First-principles data

Within ωB97M-V//ωB97X-D3(BJ), gaseous Mo(CO)5(PF3) (name: pentacarbonyl(trifluorophosphine)molybdenum) (remark: not checked against measurements) is found to have a vertical electron affinity (VEA) of 0.02 eV, an electron affinity E(optimized neutral) − E(optimized anion) of 0.49 eV and an E(neutral) − E(anion) at the anion's equilibrium geometry of 1.67 eV.
gaseous Mo(CO)2(NO) (name: dicarbonyl(nitrosyl)molybdenum) was studied in B2GP-PLYP-D3(BJ)//ωB97X-D3(BJ) (remark: not checked against measurements; spin-contaminated; an electronic state is unsure; lacks the spin-orbit correction), where its vertical electron affinity (VEA) equals 1.21 eV.
gaseous MnO3Cl (name: chlorotrioxomanganese) was studied in ωB97M-V//ωB97X-D3(BJ) (remark: not checked against measurements; unsure, as CCSD(T) disagrees; the double hybrid and the other functionals disagree), where its vertical electron affinity (VEA) equals 3.81 eV and its electron affinity E(optimized neutral) − E(optimized anion) equals 4.11 eV.
Within PBE0-D3(BJ)//ωB97X-D3(BJ), gaseous MoI5 (name: molybdenum pentaiodide) (remark: not checked against measurements; probably a little low, as the bonds to iodine come out too short) is found to have a vertical electron affinity (VEA) of 3.41 eV and an E(neutral) − E(anion) at the anion's equilibrium geometry of 3.91 eV.
gaseous MoHF (name: fluorohydridomolybdenum) was studied in B2GP-PLYP-D3(BJ)//ωB97X-D3(BJ) (remark: not checked against measurements; spin-contaminated), where its vertical electron affinity (VEA) equals 0.56 eV.
Within r2SCAN-D4//ωB97X-D3(BJ), gaseous CF2ClI (name: chlorodifluoroiodomethane) (remark: not checked against measurements) is found to have a vertical electron affinity (VEA) of 0.36 eV, an electron affinity E(optimized neutral) − E(optimized anion) of 1.65 eV and an E(neutral) − E(anion) at the anion's equilibrium geometry of 2.74 eV.
gaseous CoMe2 (name: dimethylcobalt) was studied in B2GP-PLYP-D3(BJ)//ωB97X-D3(BJ) (remark: not checked against measurements; spin-contaminated; an electronic state is unsure), where its vertical electron affinity (VEA) equals 0.46 eV.
gaseous PtI (name: platinum monoiodide) was studied in PBE0-D3(BJ)//ωB97X-D3(BJ) (remark: not checked against measurements; includes a large, rough spin-orbit shift; probably a little low, as the bonds to iodine come out too short), where its vertical electron affinity (VEA) equals 2.17 eV.
gaseous ReO3Br (name: bromotrioxorhenium) was studied in ωB97M-V//ωB97X-D3(BJ) (remark: not checked against measurements; unsure, as CCSD(T) disagrees), where its vertical electron affinity (VEA) equals 1.75 eV and its E(neutral) − E(anion) at the anion's equilibrium geometry equals 2.78 eV.
gaseous IrO2Br (name: bromodioxoiridium) was studied in ωB97M-V//ωB97X-D3(BJ) (remark: not checked against measurements; unsure, as CCSD(T) disagrees), where its vertical electron affinity (VEA) equals 2.34 eV.
gaseous MnI(CO)2 (name: dicarbonyliodomanganese) was studied in B2GP-PLYP-D3(BJ)//ωB97X-D3(BJ) (remark: not checked against measurements; spin-contaminated; probably a little low, as the bonds to iodine come out too short), where its vertical electron affinity (VEA) equals 0.98 eV and its E(neutral) − E(anion) at the anion's equilibrium geometry equals 2.14 eV.
gaseous CFBr (name: bromofluoromethylene) was studied in PBE0-D3(BJ)//ωB97X-D3(BJ) (remark: not checked against measurements), where its vertical electron affinity (VEA) equals 0.96 eV, its electron affinity E(optimized neutral) − E(optimized anion) equals 1.41 eV and its E(neutral) − E(anion) at the anion's equilibrium geometry equals 2.01 eV.
gaseous IF7 (name: iodine heptafluoride) was studied in ωB97M-V//ωB97X-D3(BJ) (remark: not checked against measurements; unsure, as CCSD(T) disagrees), where its vertical electron affinity (VEA) equals 3.60 eV, its electron affinity E(optimized neutral) − E(optimized anion) equals 4.85 eV and its E(neutral) − E(anion) at the anion's equilibrium geometry equals 5.66 eV.
gaseous GeHI2 (name: diiodogermyl radical) was studied in ωB97M-V//ωB97X-D3(BJ) (remark: not checked against measurements; probably a little low, as the bonds to iodine come out too short), where its vertical electron affinity (VEA) equals 2.38 eV and its E(neutral) − E(anion) at the anion's equilibrium geometry equals 3.66 eV.
Within r2SCAN-D4//ωB97X-D3(BJ), gaseous LaCl2I (name: dichloroiodolanthanum) (remark: not checked against measurements; probably a little low, as the bonds to iodine come out too short) is found to have a vertical electron affinity (VEA) of 1.53 eV and an E(neutral) − E(anion) at the anion's equilibrium geometry of 1.74 eV.
gaseous TiCl(NMe2)2 (name: chlorobis(dimethylamido)titanium) was studied in ωB97M-V//ωB97X-D3(BJ) (remark: not checked against measurements; spin-contaminated), where its vertical electron affinity (VEA) equals 0.16 eV.